Within SevenNet-0 (machine-learned potential), Pb4SnS2Se3 (space group R-3m) (remark: without LO-TO splitting) is found to have a highest zone-center phonon frequency of 197 cm-1.

Within PET-OMat-S (machine-learned potential), monoclinic ScInZnSe3 (scandium indium zinc selenide) (space group P21/m, #11) is found to have a formation energy of -0.99 eV/atom.

A sheet of rhombohedral As1 Cd1 I1 Sr1 (space group R-3m, #166) (2 layers) was studied in HSE12, where its electron affinity equals 4.38 eV.

orthorhombic AgRh3Ni5 intermetallic (space group Fmm2, #42) was studied in r2SCAN+rVV10 (remark: doubtful: it includes the strain energy of another functional's geometry), where its formation energy equals 0.13 eV/atom.

Within r2SCAN+SOC, tetragonal InSnBi intermetallic (space group I4mm, #107) is found to have a density of states within about 0.2 eV of the Fermi level of 0.493 states/eV per atom and a mean Fermi velocity of 9.928 10⁵ m/s.

The (110) facet of tetragonal TiTaMn intermetallic (space group I4mm, #107) (10.7 Å film) was studied in r2SCAN+rVV10 (remark: doubtful: it includes the strain energy of another functional's geometry), where its surface energy equals 2.77 J/m2.

Within v2-sregTM, substitutional antimony on the sulfur site (site 2 of 2) in rhombohedral CsScS2 (cesium scandium sulfide) (space group R3m, #160) (1 in 14) is found to have a net spin moment of the cell of 0.995 μB and a largest spin moment on one atom of 0.259 μB.

Within PBEsol, the (010) facet of monoclinic TiAl5 intermetallic (space group C2/m, #12) (17.1 Å film) is found to have a calculated band gap of 0.00 eV.

Within PBEsol, the (100) surface of ZrPd2Au (space group I4/mmm) (6.0 Å film) is found to have a surface energy of 2.10 J/m2.

Within PET-OMat-S (machine-learned potential), Heusler ThAu2In is found to have a formation energy of -0.68 eV/atom.

orthorhombic Hf2Zn2Ga intermetallic (space group Cmmm, #65) was studied in r2SCAN, where its density of states within about 0.2 eV of the Fermi level equals 0.409 states/eV per atom.

Within MS0, Sc3RhIn3Sn2 (space group P31m) is found to have a density of states within about 0.4 eV of the Fermi level of 0.434 states/eV per atom.

Within HISS, the (010) surface of EuIrSn2 (space group Cmcm) (5.5 Å film) is found to have a calculated band gap of 0.00 eV.

Within HSE06, Hg substituting for Zn (site 3 of 3) in MgCd2Zn3Te6 (space group Pm) (1 in 12) is found to have a calculated widest gap near the Fermi level of 1.788 eV and a calculated gap between filled and empty levels of 1.788 eV.

The (110) facet of tetragonal NbCu2Zn3 intermetallic (space group P4/mmm, #123) (6.0 Å film) was studied in GAM (remark: doubtful: it includes the strain energy of another functional's geometry), where its surface energy equals 1.73 J/m2.

Within PBEsol, monoclinic Cl2 I4 Rb2 Zr1(001) (space group C2/m, #12) (19.2 Å film) is found to have a calculated smallest direct gap of 1.935 eV.

hexagonal SrNi3Ge2 (strontium nickel germanide) (space group P63/mmc, #194) was studied in SevenNet-0 (machine-learned potential), where its volume equals 16.9 Å³/atom.

Substitutional gold on the zinc site in orthorhombic CsYZnTe3 (cesium yttrium zinc telluride) (space group Cmcm, #63) (1 in 6) was studied in r2SCAN, where its lattice constant a equals 4.381 Å, its lattice constant b equals 17.22 Å, its lattice constant c equals 11.68 Å, its mean distance from the doped site to its 4 nearest neighbours equals 2.808 Å and its change in volume per atom equals -0.676 %.

Within PBEsol, a (110) film of PtSi (platinum silicide) (about 8 Å thick, with Al for the outermost Si) is found to have a work function of 4.48 eV.

tetragonal Co3Ni2Si10 (cobalt nickel silicide) (space group I4/mmm, #139) was studied in SevenNet-0 (machine-learned potential), where its elastic constant C44 equals 27.09 GPa and its Poisson's ratio (Hill average) equals 0.443.

The (100) surface of MgPdGa (space group Pnma) (11.6 Å film) was studied in HSEsol, where its work function equals 3.79 eV.

Within r2SCAN+SOC, substitutional tantalum on the niobium site in a sheet of HfNb2Se6 (hafnium niobium selenide) (1 in 6) (remark: doubtful: it includes the strain energy of another functional's geometry) is found to have a substitution energy of -0.33 eV.

Within r2SCAN, a neutral silicon vacancy in rhombohedral Ca1 F6 Si1 (space group R-3, #148) (32-atom cell) is found to have a net spin moment of the cell of 4 μB and a largest spin moment on one atom of 0.656 μB.

orthorhombic Pb4 S3 Se2 Sn1(010) (space group Imm2, #44) (11.9 Å film) was studied in SevenNet-l3i5 (machine-learned potential), where its surface energy equals 0.09 J/m2.

A neutral gold vacancy (site 4 of 7) in orthorhombic MnAu14Ge (manganese gold germanide) (space group Amm2, #38) (32-atom cell, from the pure elements) was studied in r2SCAN, where its formation energy equals 0.14 eV.

Within r2SCAN, CdZn2S3 (space group Cc) is found to have a formation energy of -0.91 eV/atom.

orthorhombic NbRhAs (niobium rhodium arsenide) (space group Pnma, #62) was studied in HSE06, where its volume equals 15.1 Å³/atom.

Substitutional vanadium on the tin site in orthorhombic ZnGa2SnN4 (zinc gallium tin nitride) (space group Pmm2, #25) (1 in 4) was studied in HSE06 (remark: doubtful), where its calculated widest gap near the Fermi level equals 1.328 eV.

trigonal NbMo3Cu2Al6 intermetallic (space group P3m1, #156) was studied in PET-OMat-S (machine-learned potential), where its transverse speed of sound in a polycrystal equals 3.740 km/s and its elastic Debye temperature equals 506.6 K.

Within LDA, neutral tantalum on the tungsten site in tetragonal TaWMoSi6 (tantalum tungsten molybdenum silicide) (space group I4mm, #107) (36-atom cell) is found to have a density of states within about 0.4 eV of the Fermi level of 0.221 states/eV per atom.

Within r2SCAN, substitutional vanadium on the manganese site in L21 MnCo2Al (1 in 8) (remark: doubtful) is found to have a substitution energy of -0.79 eV.

Substitutional hydrogen on the oxygen site (6-fold site) in tetragonal BaMgO2 (barium magnesium oxide) (space group P4/nmm, #129) (1 in 16) was studied in HSE06 (remark: doubtful), where its net spin moment of the cell equals 0.500 μB and its largest spin moment on one atom equals 0.022 μB.